Computed values

HSE06 predicts that Si$_\text{Hf}$–Ti$_\text{Hf}$ in o-HfO$_{2}$ in No. 29 (charge -3, spin 3/2, about C1 symmetry, nucleus: Hf with 7 O at 2.09 to 2.19 Å, 3.91 Å from the atom with the most spin) (remark: hardly checked against measurements for such a metal; a state with opposed spins is lower; the ground state is unsure; the electron may be partly the host's own; the isotropic part lacks core polarization) has an isotropic hyperfine coupling constant of ¹⁷⁷Hf of 3.71 MHz and an axial part (A∥ − A$_{iso}$)/2 of the ¹⁷⁷Hf hyperfine tensor of 0.19 MHz.
DD-PBE0 on HSE06 geometries predicts that Si on Hf's site next to Si on Hf's site in HfSiO4 in I41/amd (charge +2, spin 1, about C1 symmetry, nucleus: Hf with 8 O at 2.08 to 2.33 Å, 4.01 Å from the atom with the most spin) (remark: the isotropic part lacks core polarization) has an isotropic hyperfine coupling constant of ¹⁷⁷Hf of -8.27 MHz and an axial part (A∥ − A$_{iso}$)/2 of the ¹⁷⁷Hf hyperfine tensor of -0.26 MHz.
DD-PBE0 on HSE06 geometries gives Y on Hf's site in HfZrO4 in Pc (polar orthorhombic phase, Hf and Zr in alternate (001) planes, charge 0, spin 1/2, about C1 symmetry, nucleus: Hf with 7 O at 2.02 to 2.22 Å, 2.21 Å from the atom with the most spin) (remark: a lower, rearranged state exists; the defect's images may have set the spin's place; the isotropic part lacks core polarization) an isotropic hyperfine coupling constant of ¹⁷⁷Hf of -20.8 MHz and an axial part (A∥ − A$_{iso}$)/2 of the ¹⁷⁷Hf hyperfine tensor of -0.73 MHz.
PBEsol on HSE06 geometries gives Hf$_\text{Si}$–Hf$_\text{Si}$ in alpha-quartz SiO$_{2}$ (charge -1, spin 1/2, about C1 symmetry, nucleus: Hf with 4 O at 1.93 to 1.96 Å, part of the defect, 3.04 Å from the atom with the most spin) (remark: hardly checked against measurements for such a metal; the orbital term is left out, and may be large; the isotropic part lacks core polarization) an isotropic hyperfine coupling constant of ¹⁷⁷Hf of 193 MHz and an axial part (A∥ − A$_{iso}$)/2 of the ¹⁷⁷Hf hyperfine tensor of 14.9 MHz.
HSE06 predicts that Hf$_\text{Al}$–Mg$_\text{Al}$ in α-Al$_{2}$O$_{3}$ (charge +1, spin 1/2, about C1 symmetry, nucleus: Hf with 6 O at 1.97 to 2.14 Å, part of the defect, 4.34 Å from the atom with the most spin) (remark: the isotropic part lacks core polarization) has an isotropic hyperfine coupling constant of ¹⁷⁷Hf of 0.25 MHz and an axial part (A∥ − A$_{iso}$)/2 of the ¹⁷⁷Hf hyperfine tensor of 0.26 MHz.
PBEsol on HSE06 geometries predicts that Hf$_\text{Ge}$–Hf$_\text{Ge}$ in α-quartz GeO$_{2}$ (charge +1, spin 1/2, about C1 symmetry, nucleus: Hf with 5 O at 1.92 to 2.28 Å, part of the defect, 2.13 Å from the atom with the most spin) (remark: a lower, rearranged state exists; the isotropic part lacks core polarization) has an isotropic hyperfine coupling constant of ¹⁷⁷Hf of -28.8 MHz and an axial part (A∥ − A$_{iso}$)/2 of the ¹⁷⁷Hf hyperfine tensor of -0.26 MHz.
DD-PBE0 on HSE06 geometries gives Hf$_\text{Y}$–Zr$_\text{Y}$ in cubic Y$_{2}$O$_{3}$ in No. 206 (charge +1, spin 1/2, on the Y site with 6 O at a mean 2.28 Å and the Y site with 6 O at a mean 2.28 Å, about C1 symmetry, nucleus: Hf with 6 O at 2.09 to 2.13 Å, part of the defect, 4.04 Å from the atom with the most spin) (remark: hardly checked against measurements for such a metal; the isotropic part lacks core polarization) an isotropic hyperfine coupling constant of ¹⁷⁷Hf of 16.6 MHz and an axial part (A∥ − A$_{iso}$)/2 of the ¹⁷⁷Hf hyperfine tensor of 0.29 MHz.